First-principles data

1. W substituting for Si at the (211) twin boundary in C11b WSi2, most stable site, one antisite atom per 0.85 nm²: r2SCAN shortest W-Si interatomic distance around the antisite 2.61 Å, shortest W-W bond length at the antisite atom 2.66 Å, Bader charge on the W antisite atom 0.41 e, Voronoi polyhedron volume, W antisite 15.4 Å^3